Computed values

Q: What does r2SCAN give for orthorhombic Fe3Rh3Pd2 [Immm]?
A: The DOS(EF) is 0.56 per eV per atom.